DFT results

zircon-type thulium vanadate (100) surface, 3.5 Å film / DFT-r2SCAN / net magnetic moment μ 0.33 μB per atom
tetragonal MnCo₃Ga₄ (110) surface in P4/mmm, 5.9 Å film / DFT-HSE06 (remark: doubtful) / net magnetic moment μ 1.11 μB per atom
Ta2VMn3 in P63/mmc / rSCAN (remark: doubtful) / net magnetic moment μ 0.69 μB per atom
monoclinic Ni₈CuAu₂ in C2/m / DFT-PBEsol / net magnetic moment μ 0.37 μB per atom
tetragonal FeCoNi₃ (100) surface in I4mm, 7.4 Å film / DFT-r2SCAN / net magnetic moment μ 1.42 μB per atom
ScHfCu, (100)-oriented film, about 8 Å thick, with Au for the outermost Cu / MGGAC / net magnetic moment μ 0.10 μB per atom
monoclinic HfCrS₂Te₂ in P2/m, two-dimensional crystal, 1 layer / DFT-PBEsol / net magnetic moment μ 0.42 μB per atom
WMoVSe6 in Cm, sheet, 2 layers / HSE06+D3(BJ) / net magnetic moment μ 0.11 μB per atom
tetragonal Co₂Pt₃Cu (101) surface in P4/mmm, 10.4 Å film / DFT-PBEsol / net magnetic moment μ 0.81 μB per atom
orthorhombic LaCrS₃ (010) surface in Pnma, 5.7 Å film / HSEsol / net magnetic moment μ 0.60 μB per atom
monoclinic Rh₄Co (001) surface in C2/m, 11.2 Å film / SOGGA / net magnetic moment μ 0.47 μB per atom
rhombohedral Co₃PtPd (112̄0) surface in R3m, 7.9 Å film / optPBE-vdW / net magnetic moment μ 1.23 μB per atom
cubic Ba₂CaRuO₆ in Fm3̄m / PBEsol+SOC (remark: not the ground state) / net magnetic moment μ 0.19 μB per atom
orthorhombic KH₂NiPO₅ (100) surface in Pmn2₁, 8.3 Å film / DFT-HSE06 / net magnetic moment μ 0.20 μB per atom
rhombohedral Fe₂CoNi (112̄0) surface in R3m, 7.4 Å film / DFT-r2SCAN / net magnetic moment μ 2.12 μB per atom
monoclinic NiC₂N₂S₂ in C2/m / HSEsol / net magnetic moment μ 0.29 μB per atom
monoclinic Ba₄Ca₂FeRuSe₁₂ in C2/m / SOGGA / net magnetic moment μ 0.20 μB per atom
CrCo5Al4 in P4/mmm, (110) surface, 4.0 Å film / DFT-r2SCAN (remark: doubtful) / net magnetic moment μ 0.51 μB per atom
MnPtSeS3 in Pm / r²SCAN+rVV10 (remark: not the ground state) / net magnetic moment μ 0.50 μB per atom
orthorhombic iron dinitride (010) surface in Pnnm, 4.6 Å film / DFT-r2SCAN / net magnetic moment μ 0.54 μB per atom
PrCrO4 in I41/amd / v2-sregTM / net magnetic moment μ 0.50 μB per atom
tetragonal TaCo₃ (100) surface in I4/mmm, 7.2 Å film / HSE12s / net magnetic moment μ 1.16 μB per atom
tetragonal Ru₄FeIr₄ in I4/mmm / r²SCAN+rVV10 / net magnetic moment μ 0.21 μB per atom
trigonal Ce₂O₂S (112̄0) surface in P3̄m1, 5.9 Å film / DFT-HSE06 / net magnetic moment μ 0.40 μB per atom
tetragonal TiAg₈ in I4/mmm / DFT-PBEsol / net magnetic moment μ 0.14 μB per atom
monoclinic SrIrCuO₅ (010) surface in C2/c, 9.4 Å film / DFT-r2SCAN / net magnetic moment μ 0.13 μB per atom
monoclinic Fe₅Ga (110) surface in C2/m, 10.4 Å film / DFT-r2SCAN / net magnetic moment μ 2.25 μB per atom
tetragonal Sr₂CoPtO₆ in I4/m / DFT-PBEsol / net magnetic moment μ 0.29 μB per atom
hexagonal Ti₃Pd₂PtIn₃ in P6̄2m / DFT-PBEsol / net magnetic moment μ 0.13 μB per atom
tetragonal Tl₂MnCl₂Br₄ (101) surface in I4/mmm, 22.8 Å film / DFT-r2SCAN / net magnetic moment μ 0.33 μB per atom
CoZnSn, (100)-oriented film, about 10 Å thick (on the ordered crystal's own axes), with Fe for the outermost Co / DFT-PBEsol / net magnetic moment μ 0.33 μB per atom
orthorhombic In₂MnTeO₈ in Cmmm / DFT-HSE06 / net magnetic moment μ 0.25 μB per atom